formula  space group  system  method  result
AlSnO(BO3)  Pnma  -  DFT (r2SCAN)  calculated Kane energy EP of the lowest direct interband transition 0.00 eV
AgTi2(AsO4)3  R-3c  -  DFT (r2SCAN)  calculated Kane energy EP of the lowest direct interband transition 0.01 eV
CaHF  Pnma  gap: HSE06, wavelength: 589, thickness: 500  r²SCAN+rVV10  calculated Kane energy EP of the lowest direct interband transition 0.66 eV
InOF  Pmn21  -  r²SCAN+rVV10  calculated Kane energy EP of the lowest direct interband transition 1.11 eV
W2O5Cl2  C2/m  -  r²SCAN+D4  calculated Kane energy EP of the lowest direct interband transition 1.47 eV
Cs2PdC2  P-3m1  -  r²SCAN+rVV10  calculated Kane energy EP of the lowest direct interband transition 2.23 eV
Cs2Te3  Immm  -  r²SCAN+rVV10  calculated Kane energy EP of the lowest direct interband transition 0.00 eV
GaAl2AsSe3  Pmm2  -  r²SCAN+rVV10  calculated Kane energy EP of the lowest direct interband transition 0.41 eV
HfSiTe4  C2/m  -  r²SCAN+rVV10  calculated Kane energy EP of the lowest direct interband transition 0.00 eV; calculated offset of the absorption edge above Eg 0.23 eV
Ca2SnSe4  Cmmm  -  r²SCAN+rVV10  calculated Kane energy EP of the lowest direct interband transition 0.46 eV
Na2AuAs  Cmcm  -  DFT (r2SCAN)  calculated Kane energy EP of the lowest direct interband transition 0.70 eV
Cd2CSe2Br4  P2/m  -  r²SCAN+rVV10  calculated Kane energy EP of the lowest direct interband transition 0.00 eV
CaHfS3  Cmcm  gap: HSE06, wavelength: 589, thickness: 500  DFT-PBEsol  calculated Kane energy EP of the lowest direct interband transition 0.00 eV
ordered RbTa0.5Nb0.5N2  I-4  -  r²SCAN+rVV10  calculated Kane energy EP of the lowest direct interband transition 2.27 eV
SrAl2Se4  I422  -  DFT (r2SCAN)  calculated Kane energy EP of the lowest direct interband transition 0.00 eV
hexagonal Ge2Sb2TeSe4  -  -  r²SCAN+D4  calculated Kane energy EP of the lowest direct interband transition 1.58 eV; calculated offset of the absorption edge above Eg 0.18 eV
Ca2AgPCl2  P63/mmc  -  r²SCAN+rVV10  calculated Kane energy EP of the lowest direct interband transition 5.37 eV
KCu3Te2  C2/m  -  r²SCAN+rVV10  calculated Kane energy EP of the lowest direct interband transition 0.06 eV
3R-CuGaO2  -  gap: HSE06, wavelength: 589, thickness: 500  DFT (r2SCAN)  calculated Kane energy EP of the lowest direct interband transition 0.00 eV
NaMgN  P4/nmm  -  r²SCAN+rVV10  calculated Kane energy EP of the lowest direct interband transition 4.91 eV; calculated offset of the absorption edge above Eg 0.07 eV
Ba3TaAs3O  Pnma  -  r²SCAN+rVV10  calculated Kane energy EP of the lowest direct interband transition 0.08 eV
CdSb2Br2  R-3m  -  DFT (r2SCAN)  calculated Kane energy EP of the lowest direct interband transition 2.61 eV; calculated offset of the absorption edge above Eg 0.28 eV
Li2TiS3  C2/c  -  r²SCAN+rVV10  calculated Kane energy EP of the lowest direct interband transition 0.12 eV; calculated offset of the absorption edge above Eg 0.42 eV
NaMgAs  P4/nmm  -  r²SCAN+rVV10  calculated Kane energy EP of the lowest direct interband transition 7.41 eV; calculated offset of the absorption edge above Eg 0.05 eV
KLuO2  R-3m  gap: HSE06, wavelength: 589, thickness: 500  DFT (r2SCAN)  calculated Kane energy EP of the lowest direct interband transition 3.15 eV
GaTeI  Pmn21  -  r²SCAN+rVV10  calculated Kane energy EP of the lowest direct interband transition 2.26 eV
CuP4S3Br  P-1  -  r²SCAN+rVV10  calculated Kane energy EP of the lowest direct interband transition 0.11 eV
SnAs2S  Pmn21  gap: HSE06, wavelength: 589, thickness: 500  r²SCAN+rVV10  calculated Kane energy EP of the lowest direct interband transition 0.20 eV
Hg3Ge3Si5O17  P1  -  DFT (r2SCAN)  calculated Kane energy EP of the lowest direct interband transition 3.29 eV
Cs2VOF5  I4mm  -  DFT (r2SCAN)  calculated Kane energy EP of the lowest direct interband transition 0.00 eV
SbSBr  Pnma  -  r²SCAN+D4  calculated Kane energy EP of the lowest direct interband transition 0.25 eV
ZnSnS2  Pnma  gap: HSE06, wavelength: 589, thickness: 500  DFT (r2SCAN)  calculated Kane energy EP of the lowest direct interband transition 0.02 eV